Computed values

formula	symmetry	theory	remark	result
Ti$_{8}$FeCu$_{3}$	P4/mmm	DFT (r2SCAN)	-	interband ε2 (0.5 eV) 63; interband ε2 (0.75 eV) 43; interband ε2 (1 eV) 35; interband ε2 (1.25 eV) 37; interband ε2 (1.5 eV) 29; interband ε2 (2 eV) 31
Pr$_{3}$Tl	Pm$\bar{3}$m	DFT (r2SCAN)	4f moments left out	log moment slope with log volume 5.83; hydrostatic bulk modulus 39.9 GPa
ScP$_{2}$S$_{6}$	R3	r2SCAN+rVV10	-	colour CIELAB (L*) 48; colour CIELAB (a*) 1; colour CIELAB (b*) -9; colour CIELAB (C*) 9
BaThV$_{2}$O$_{8}$	P$\bar{3}$m1	r2SCAN shifted to the HSE06 gap	-	refractive index at 589 nm (across c) 1.89; refractive index at 589 nm (along c) 1.97
BiNiSe	P2$_{1}$3	DFT (r2SCAN)	metallic, and in good metals electrons carry most of the heat	electronic thermal conductivity by Wiedemann Franz at 300 K 18 W/(m K); bulk over shear modulus 1.95; longitudinal sound speed 3.98 km/s; transverse sound speed 2.19 km/s; mean sound speed 2.45 km/s; Debye temperature 268 K; minimum lattice thermal conductivity 0.63 W/(m K)
SrSc$_{4}$Al$_{5}$	P4/mmm	DFT (r2SCAN)	-	reflectance (450 nm) 58 %; reflectance (550 nm) 60 %; reflectance (633 nm) 57 %; reflectance (650 nm) 58 %
La$_{2}$Pt$_{4}$GeAs$_{3}$	P$\bar{4}$m2	DFT (r2SCAN)	-	absorption of a small sphere in water (400 to 700 nm) 16 μm²/μm³; absorption of a small sphere in water (700 to 1350 nm) 7.8 μm²/μm³
ScRuAl	I4mm	DFT (r2SCAN)	-	resistivity times mean free path along worst axis 484 ×10⁻¹⁶ Ω m²
MnPd$_{5}$Sb	P4/mmm	DFT (r2SCAN)	-	states at the Fermi level per eV per atom of its element (Mn 3d) 0.15; states at the Fermi level per eV per atom of its element (Pd 4d) 0.15; states at the Fermi level per eV per atom of its element (Sb 5s) 0.051; states at the Fermi level per eV per atom of its element (Sb 5p) 0.34
VMoTe$_{4}$	P$\bar{6}$m2	r2SCAN+rVV10	-	mean Bader basin volume (V) 11.5 Å³; mean Bader basin volume (Mo) 16.3 Å³; mean Bader basin volume (Te) 31.9 Å³
TiPdAgAl	F-43m	DFT (r2SCAN)	-	states at the Fermi level 0.48 per eV per atom
Fe$_{4}$Ir$_{2}$GaSi	P$\bar{4}$m2	DFT (r2SCAN)	-	interband ε2 (3 eV) 12; interband ε2 (5 eV) 10